Simulation summary

Within PET-OMat-S (machine-learned potential), the neutral S vacancy (site 2 of 2) in a sheet of Hf3S4Se2 (27-atom cell, from the pure elements) is found to have a formation energy of 3.26 eV.
The neutral Si vacancy (site 1 of 4) in TiTaSi4 (Amm2) (30-atom cell) was studied in r2SCAN+D3(BJ), where its density of states within about 0.4 eV of the Fermi level equals 0.287 states/eV per atom.
Neutral F in an interstitial position in rhombohedral BFO (30-atom cell) was studied in PBEsol, where its net spin moment of the cell equals 0.998 μB and its largest spin moment on one atom equals 3.663 μB.
A sheet of InTeI (P2_1/c) (2 layers) was studied in r2SCAN+D3(BJ), where its ionization energy equals 6.08 eV.
Within r2SCAN, the (110) surface of LaBi2 (Cmce) (9.2 Å film) (remark: doubtful: it includes the strain energy of another functional's geometry) is found to have a surface energy of 0.79 J/m².
Al substituting for Zn (site 2 of 4) in CdZn4S4Te (Cm) (1 in 12) was studied in PBE (remark: doubtful), where its net spin moment of the cell equals 0.403 μB and its largest spin moment on one atom equals 0.028 μB.
Within r2SCAN+rVV10, a sheet of PtTe (R-3m) (4 layers) is found to have a mean distance to the nearest neighbour of 2.603 Å, a height between the outermost atoms of 24.25 Å and a mean spacing of the layers of 6.761 Å.
A sheet of Pt4S4Te3Se was studied in optB88-vdW (remark: doubtful), where its electron affinity equals 5.47 eV.
Within RPBE+D3, the neutral Li vacancy (site 3 of 3) in Li5AgCl6 (C2/m) (24-atom cell) is found to have a net spin moment of the cell of 1 μB and a largest spin moment on one atom of 0.215 μB.
Within HSE06, a (11-20)-oriented surface of wurtzite mercuric sulfide (8.3 Å film) is found to have an electron affinity of 4.46 eV.
Within SCAN, Se substituting for C in TaNbCN (P3m1) (1 in 9) is found to have a density of states within about 0.4 eV of the Fermi level of 0.346 states/eV per atom.
A (010)-oriented surface of In3Al2GaN6 (Cm) (5.0 Å film) was studied in PBE+D3, where its ionization energy equals 4.99 eV.